SbVSe4 (space group P-6m2) (+0.5% uniaxial strain parallel to [11-20]) was studied in PBE+D3(BJ), where its total magnetic moment per atom equals 0.2 Bohr magnetons per atom. Ru3Co2Ni (space group P-3m1) was studied in optB86b-vdW, where its total magnetic moment per atom equals 0.4 Bohr magnetons per atom. hcp cobalt (space group P63/mmc) was studied in r2SCAN meta-GGA, where its total magnetic moment per atom equals 1.7 Bohr magnetons per atom. In experiments on it, the saturation moment per atom is 1.7 μB (0 K). Ni2GeO4 (nickel germanate) (space group Fd-3m) (+1.6% (001) biaxial strain) was studied in DFT (PBEsol), where its total magnetic moment per atom equals 0.6 Bohr magnetons per atom. Within DFT (PBE), Sr2HfRuO6 (space group I4/m) (+2% biaxial strain in the (001) plane) is found to have a total magnetic moment per atom of 0.2 Bohr magnetons per atom. MnZnS2 (space group Cm) (+0.5% (001) biaxial strain) was studied in RPBE, where its total magnetic moment per atom equals 0.0 Bohr magnetons per atom. Within revPBE, ZrVN2 (space group Imm2) is found to have a total magnetic moment per atom of 0.2 Bohr magnetons per atom. Mn3Ru3Ge2 (space group Amm2) (at the lattice parameters of Mn3Co3Ge2) was studied in DFT (PBE), where its total magnetic moment per atom equals 0.8 Bohr magnetons per atom.